formula & symmetry & method & estimated Stokes shift of Ce³⁺ [eV] & estimated width of each of Ce³⁺'s two emission bands at 300 K [meV] \\
\hline
La4Si2O8NF & P21 & an estimate of Ce³⁺'s light (r2SCAN+U ΔSCF and a learned potential's force constants) & 0.51 & 303 \\